DFT results

HSE06 ΔSCF on r2SCAN geometries run on ordered Hf0.5Zr0.5O2 (Pc), C–Sc defect pair (C_O–Sc_Hf), polar orthorhombic phase, Hf and Zr in alternate (001) planes, charge +1, on the O site with 2 Hf at 2.04 to 2.13 Å and 1 Zr at 2.17 Å, atom: Sc with 6 O at 2.10 to 2.18 Å and 1 C at 2.24 Å, part of the defect (remark: such values missed their lab check, which had only other elements; the ground state's spin is unsure) finished: ΔEB(Sc 2p) relative to Sc_Hf (q = -1) = -0.75 eV
PBEsol ΔSCF on r2SCAN geometries run on 2H-aluminum nitride, Sc–H defect pair (Sc_Al–H_i), charge -1, atom: Sc with 1 H at 1.83 Å and 4 N at 2.07 to 2.12 Å, part of the defect (remark: such values missed their lab check, which had only other elements) finished: ΔEB(Sc 2p) relative to Sc_Al (q = 0) = -0.87 eV
r2SCAN ΔSCF run on 4H-silicon carbide (P6_3mc), P–Sc defect pair (P_C–Sc_Si), 4H polytype, charge 0, on the C site with 4 Si at 1.89 Å and the Si site with 4 C at 1.88 to 1.89 Å, atom: Sc with 4 C at 2.08 to 2.38 Å, 1 P at 2.43 Å and 3 Si at 2.68 Å, part of the defect (remark: such values missed their lab check, which had only other elements) finished: ΔEB(Sc 2p) relative to Sc_Si (q = -1) = 0.00 eV, Sc 2p initial-state CLS vs. Sc_Si (q = -1) = 0.03 eV, Sc 2p XPS shift due to final-state effects (referenced to scandium substituting for silicon in the -1 charge state) = -0.03 eV
PBEsol ΔSCF on r2SCAN geometries run on cubic Sc2O3 (Ia-3), F on O's site next to a vacancy of O, charge -1, atom: Sc with 4 O at 2.05 to 2.22 Å and 1 F at 2.55 Å, 2.0 Å from the defect (remark: such values missed their lab check, which had only other elements) finished: Sc 2p binding energy shift with respect to the corresponding site in the pristine bulk = -2.32 eV, Sc 2p XPS chemical shift vs. the mean of all scandium sites in the defect-free crystal = -2.35 eV
r2SCAN ΔSCF run on rock-salt magnesium oxide, B–Sc defect pair (B_Mg–Sc_Mg), charge +2, atom: Sc with 6 O at 2.05 to 2.17 Å, part of the defect (remark: such values missed their lab check, which had only other elements) finished: ΔEB(Sc 2p) relative to Sc_Mg (q = +1) = 0.04 eV, Sc 2p initial-state CLS vs. Sc_Mg (q = +1) = 0.01 eV, Sc 2p XPS shift due to final-state effects (referenced to scandium substituting for magnesium in the +1 charge state) = 0.03 eV